At the ωB97M-V/SMD//B3LYP-D4 with no outer waters level, the [TeO2(C6H4O2)(OH)2]²⁻ dianion in the aqueous phase (octahedral, singlet, ligand bound by 2 phenolic O; ligand, in any protonation state: catecholate) shows a lowest Wiberg bond order from Te to the ligand's phenolic O of 0.41, a highest Wiberg bond order from Te to the ligand's phenolic O of 0.43, a lowest Wiberg bond index (WBI) among the tellurium–oxo bonds of 0.88, a highest Te–oxo Wiberg bond order of 0.89 and a Te–hydroxido Wiberg BO of 0.51.